Simulation summary

At the HSE06 ΔSCF on r2SCAN+rVV10 geometries level, a surface Zn atom (bonded to 3 O, and to C of the adsorbate; 0.3 Å above the adsorbate-free surface's top heavy atom) beside the adsorbed product of the step AlMe2(OiPr) → AlMe(OiPr)* + Me* on unfunctionalized (10-10) face of ZnO in the wurtzite structure (adsorbed at a surface density of 0.75 × 10¹⁴ per cm²) (remark: its lab check passed, but had no case like this; its calibration, in a metal, may not carry over; the product may have lower forms) shows an EB(Zn 2p3/2) (adsorbate-free surface E_vac = 0, calibrated to one experimental line) of 1026.00 eV.
At the PBEsol ΔSCF on r2SCAN+rVV10 geometries level, a Zn atom (in CH2Zn; bonded to C, and to O of the surface) of the adsorbed product of the step O-ZnMe* + H → O-Zn(CH2)* + H2 (earlier: ZnMe2 binds at O-H and loses Me as CH4) on silanol-terminated SiO2 (α-cristobalite, (101) face) with 4.9 single ≡Si–OH sites per nm² (adsorbed at a surface density of 0.61 × 10¹⁴ per cm²) (remark: its lab check passed, but had no case like this; its calibration, in a metal, may not carry over; the product may have lower forms) shows an EB(Zn 2p3/2) (adsorbate-free surface E_vac = 0, calibrated to one experimental line) of 1028.43 eV.